According to ωB97M-V//r²SCAN+rVV10, HfI4 adsorbed on a full inhibitor layer of acetylacetone (enol) (bound by Hacac + NH2* → C5H7O2* + NH3; 3.4 per nm²), less one molecule per cell, on a-Si3N4 with an areal density of 4.3 per nm² for NH2 and 4.3 per nm² for NH (1.16 nm² of surface per supercell) (remark: not checked against measurements; one patch of a glass that a learned potential made; the slab has a lower form) has a molecular E_ads, negative for exothermic adsorption of -1.74 eV.
At the ωB97X-D3(BJ) level, the reactant complex of the gas-phase reaction Hf(N(CH3)2)4 + SiH(NH2)3 → HfH(N(CH3)2)3 + Si(NH2)3(N(CH3)2) (singlet; second reactant: a molecular model of a hydride on nitride; surface modeled: silicon nitride) shows an entropy minus the summed entropies of the isolated reactants, all at 1 bar and 298 K of -250.3 J/(mol K), a length of the shorter additional bond between the reactants (Hf-N) of 2.32 angstrom, a Hf–N Mayer bond order (shorter extra bond linking the reactants) of 0.48, a length of the longer additional bond between the reactants (Hf-N) of 2.45 angstrom, a Mayer bond order of the longer additional Hf-N bond between the two reactants of 0.37 and a total Hirshfeld charge of the reactant 1 fragment of -0.01 e.
At the harmonic transition-state theory on rev-vdW-DF2 level, Rh–hfac bond cleavage on Rh(211) (Rh(hfac)(CO)2* → Rh(CO)2* + hfac*) (hfac: hexafluoroacetylacetonate) (remark: this method missed its lab check on barriers; DFT didn't follow the whole path) shows a decadic logarithm of the forward rate coefficient in s⁻¹ at 200 °C of 7.2, a decadic logarithm of the forward rate coefficient in s⁻¹ at 300 °C of 8.2, a decadic logarithm of the forward rate coefficient in s⁻¹ at 400 °C of 8.9, a log10 of the reverse rate constant in s⁻¹ at 300 °C, per site at unit coverages of 4.9 and a log10 of the reaction probability per gas-surface collision at 300 °C of 0.0.
At the HSE06 on r²SCAN geometries level, an O atom (bonded to 2 In and 1 Zn; 2.89 Å from the defect) at an O vacancy holding one H (charge +1; as H on metal; the missing O was bonded to 2 In and 1 Zn; nearest metals In at 2.0 Å, Zn at 2.1 Å, In at 2.2 Å, In at 3.1 Å and Zn at 3.7 Å) in amorphous In-Zn oxide (In:Zn = 1:1) (remark: such values missed their lab check; a learned potential made the glass) shows a C_Q(¹⁷O) of 6.29 MHz.